{"compound": "single Au adatom on a free-standing pristine 1H-MoSe2 monolayer", "method": "RPBE on r²SCAN+rVV10 geometries", "remark": "the same calculation in r2SCAN+rVV10 missed its lab check", "−ΔE_ads at the most stable site, relative to the free atom [eV]": 0.33, "energy at the top of the pass-through barrier, relative to the atom far from the sheet [eV]": 4.21}
{"compound": "one Ag atom on suspended single-layer 1H-WSe2 with two vertically aligned Se vacancies, one per face", "method": "rev-vdW-DF2 on r²SCAN+rVV10 geometries", "remark": "the same calculation in r2SCAN+rVV10 missed its lab check", "−ΔE_ads at the most stable site, relative to the free atom [eV]": 1.86, "energy at the top of the pass-through barrier, relative to the atom far from the sheet [eV]": 1.35, "energy of the lowest-energy site referenced to the adatom on the pristine sheet [eV]": -1.28, "energy at the through-sheet saddle point with respect to an adatom on the defect-free sheet [eV]": 1.93}
{"compound": "one Y atom on suspended single-layer 1H-TaS2 with two vertically aligned S vacancies, one per face", "method": "r²SCAN+rVV10 on rev-vdW-DF2 geometries", "remark": "this method missed its lab check; noisy, as this method makes the sheet falsely magnetic; a lower state that displaces an atom of the sheet isn't counted", "−ΔE_ads at the most stable site, relative to the free atom [eV]": 6.55, "energy of the lowest-energy site referenced to the adatom on the pristine sheet [eV]": -0.03}
{"compound": "isolated Ir atom on defective free-standing ML 1T-HfS2 (one V_S, upper S sublayer)", "method": "RPBE on r²SCAN+rVV10 geometries", "remark": "the same calculation in r2SCAN+rVV10 missed its lab check", "−ΔE_ads at the most stable site, relative to the free atom [eV]": 5.50, "energy at the top of the pass-through barrier, relative to the atom far from the sheet [eV]": -3.60, "energy of the lowest-energy site referenced to the adatom on the pristine sheet [eV]": -1.36, "energy at the through-sheet saddle point with respect to an adatom on the defect-free sheet [eV]": 0.53}
{"compound": "single Ca atom on suspended single-layer 1H-TaS2 with one V_S in the top face", "method": "RPBE on rev-vdW-DF2 geometries", "remark": "the same calculation in r2SCAN+rVV10 missed its lab check; a site away from the opening is lower", "−ΔE_ads at the most stable site, relative to the free atom [eV]": 3.50, "energy of the lowest-energy site referenced to the adatom on the pristine sheet [eV]": 0.68}
{"compound": "one Au atom on free-standing monolayer 1T-PtSe2 with two Se vacancies, one in each face and as close as they can be", "method": "r²SCAN+rVV10", "remark": "this method missed its lab check", "−ΔE_ads at the most stable site, relative to the free atom [eV]": 4.11, "energy at the top of the pass-through barrier, relative to the atom far from the sheet [eV]": -2.17, "relative energy of the deepest site (zero: Au atom in its bulk) [eV]": -0.29, "saddle-point energy for Au permeation through the sheet, relative to bulk Au [eV]": 1.64, "energy of the lowest-energy site referenced to the adatom on the pristine sheet [eV]": -2.57, "energy at the through-sheet saddle point with respect to an adatom on the defect-free sheet [eV]": -0.64}
{"compound": "single W atom on freestanding 1H-MoSe2 monolayer with two adjacent Se column vacancies (four Se atoms missing)", "method": "rev-vdW-DF2 on r²SCAN+rVV10 geometries", "remark": "the same calculation in r2SCAN+rVV10 missed its lab check; a lower state that displaces an atom of the sheet isn't counted", "−ΔE_ads at the most stable site, relative to the free atom [eV]": 7.13, "energy of the lowest-energy site referenced to the adatom on the pristine sheet [eV]": -5.39}
{"compound": "Cu", "space_group": "Fm-3m", "system": "Mo-B pair (Mo on Cu's site and interstitial B), 108-site supercell, 2.29 Å apart, sharing 3 host neighbours, B beside 6 Cu", "method": "DFT (r2SCAN)", "remark": "not checked against measurements; the lone B has another site of nearly the same energy", "pair binding energy (positive when binding is favorable) [eV]": 0.529}